Simulation summary

r²SCAN gives Ag3Au4In (I4/mmm, #139) an electric field gradient V_zz at In of -0.80 ×10²¹ V/m², a η_Q(In) of 0.00, an In quadrupolar coupling constant C_Q (absolute value) of 14.9 MHz and a highest NQR transition frequency for In of 2.49 MHz. r²SCAN gives Cu3Au8Zn2 (Cmmm, #65) a density of states at the Fermi energy including spin-orbit interaction of 0.25 per eV per atom. r2SCAN+rVV10 predicts that C6H3Br3N2 (Pca21, #29) has an electron effective mass m* of 2.30 m_0. r²SCAN gives CuCrIrO6 (P-31c, #163) a density of states at the Fermi energy including spin-orbit interaction of 0.23 per eV per atom and a cohesive energy per atom with spin-orbit coupling (SOC) of 4.56 eV/atom. r²SCAN gives ZrTi2GaC (P4/mmm, #123) (remark: metallic, and in good metals electrons carry most of the heat) a bulk-to-shear modulus ratio of 1.68, a v_l of 6.91 km s⁻¹, a transverse acoustic velocity of 3.98 km s⁻¹, an average sound speed v_avg of 4.42 km s⁻¹, a characteristic Debye temperature Θ of 526 K and an amorphous limit of the lattice thermal conductivity of 1.3 W m⁻¹ K⁻¹. r²SCAN predicts that Mn2Co5Ga3 (R-3m, #166) has a resistivity × MFP, worst axis of 874 ×10⁻¹⁶ Ω m². r²SCAN predicts that NdTl3 (Pm-3m) has an intensity reflection coefficient at 450 nm of 59 %, an intensity reflection coefficient at 550 nm of 71 %, an intensity reflection coefficient at 633 nm of 72 % and an intensity reflection coefficient at 650 nm of 71 %. r²SCAN predicts that La2MgAlO6 (R-3, #148) has a magnetization of 0.10 T and a P(E_F) of -98 %. r²SCAN predicts that YScRh2 (P4/mmm, #123) has a position of the reflectivity dip of 450 nm and a dip reflectance of 30 %. r2SCAN+rVV10 gives ZnIn2Bi (R3m, #160) a position of the reflectivity dip of 460 nm and a dip reflectance of 69 %. r²SCAN predicts that CuGa2 (I4/mcm, #140) has a shear modulus of 33.4 GPa, a modulus of elasticity of 90.0 GPa, a Poisson's coefficient ν of 0.35, a ρ of 7.53 g/cc, a modulus of hydrostatic compression of 98.9 GPa and a universal anisotropic index of 0.60. r²SCAN gives Zr5GaSb2 (I4/mcm) a colour parameter L* of 73, a CIELAB a* of 2, a CIELAB b* of 4 and a chroma (C*_ab) of 4. r²SCAN predicts that MgRu2As2 (I4/mmm, #139) has a Ru quadrupolar coupling constant C_Q (absolute value) of 8.45 MHz, a highest NQR transition frequency for Ru of 2.54 MHz, an electric field gradient V_zz at As of 5.20 ×10²¹ V/m², a η_Q(As) of 0.00, an As quadrupolar coupling constant C_Q (absolute value) of 39.1 MHz and a highest NQR transition frequency for As of 19.6 MHz. HSE06 predicts that NaSCN·2H2O (C2/c) has a theoretical direct gap E_g^dir of 5.37 eV and a theoretical fundamental gap including spin–orbit effects of 5.30 eV. r²SCAN predicts that Sr3Pt7Ag2 (R-3m, #166) has a Sr 4d PDOS at E_F (states/eV/Sr atom) of 0.18, a Pt 5d PDOS at E_F (states/eV/Pt atom) of 0.58 and an Ag 4d PDOS at E_F (states/eV/Ag atom) of 0.071. r²SCAN gives CuZrVS4 (Imma, #74) a bare plasma frequency ω_pl of 1.14 eV, a square root of the mean-square Fermi velocity of 1.84 ×10⁵ m/s, a ρ_0λ product of 79.0 ×10⁻¹⁶ Ω m², a smallest principal plasma frequency of 1.00 eV, a highest plasma frequency ω_p in any direction of 1.24 eV and a resistivity × MFP along the best axis of 63.9 ×10⁻¹⁶ Ω m².